First-principles data

thermal ALD cycle IrH(CO)₄ / purge / O₃ / purge for Ir on Ir(111), doses: 10 Pa for 2 s then 100 Pa for 10 s, with 5 s purges; a mean-field microkinetic model on rev-vdW-DF2 (worse than guessing on published processes) (remark: this model missed its lab check; the model has no sink for the precursor's carbon, so any that stays limits growth; saturation is unsure, as dense layers rebuild the surface; unlimited, CVD-like growth from an endless supply of gas); net GPC (Ir, 100 °C) 7.4 atoms/nm²; net GPC (Ir, 200 °C) 1800 atoms/nm²; net GPC (Ir, 300 °C) 120000 atoms/nm²; net GPC (Ir, 400 °C) 120000 atoms/nm²